Calculated properties

Within the RPA on a reaction (on r2SCAN's orbitals), B11 TiAg (P4/nmm) (reaction: uptake_O2) is found to have an energy released by reactive uptake of O2 in the random-phase approximation of 11.07 eV per molecule.
Within the RPA on a reaction (on r2SCAN's orbitals, with some energies from r2SCAN), Nb10Ge7 (P-31m) (reaction: uptake_O2) (remark: from its rivals) is found to have an energy released by reactive uptake of O2 in the random-phase approximation of 7.22 eV per molecule.